Computed values

Task: estimate the HSE06 result for cubic Sr₄NiFe₃O₁₂ [Im3̄m, #229].
Answer: sizes of the largest moments within atomic spheres (Fe) 3.33 μB and sizes of the largest moments within atomic spheres (Ni) 1.26 μB

Q: What does r²SCAN give for Sc3PdAl3Si2 [P-62m]?
A: The elastic constant (C11) is 199 GPa, the elastic constant (C12) is 67.4 GPa, the elastic constant (C13) is 73.5 GPa, the elastic constant (C33) is 205 GPa and the elastic constant (C44) is 100 GPa.

Q: What does r²SCAN give for rhombohedral Rb₂LiRhF₆ [R3̄m, #166]?
A: The r2SCAN gap without the coupling is 2.60 eV.

Q: What does r2SCAN+U shifted to the HSE06 gap give for gillespite-type SrCrSi₄O₁₀?
A: The onset of direct absorption at 1 per μm is 4.92 eV, the computed onset above band gap is 0.59 eV, the onset of direct absorption at 10 per μm is 5.86 eV, the direct absorption at 589 nm is 0.00 per μm and the efficiency of an ideal solar cell 0.5 μm thick by direct absorption is 0.0 %.